| compound | space group | case | method | result |
|---|---|---|---|---|
| CdAg2SiTe2Se2 | C2, No. 5 | Al-on-Si substitution, growth conditions giving the lowest defect formation energy | r2SCAN+rVV10 with HSE06 band edges | formation energy with Fermi level in mid gap 0.28 eV |
| PdCrSe4 (palladium chromium selenide) | C2/m, No. 12 | - | r2SCAN+rVV10 | volume 20 Å³/atom |
| alpha-V2Cu3O8 | - | (001)-oriented surface, O-terminated, with O and Cu beneath | DFT (r2SCAN) | surface energy 0.6 J/m2 |
| Ba3Sn2P4 (barium tin phosphide) | P2_1/c, No. 14 | neutral Ba vacancy, Wyckoff position 4e at (0.26, 0.07, 0.51), Ba-rich limit | r2SCAN+rVV10 | change of net moment 0.0 μB |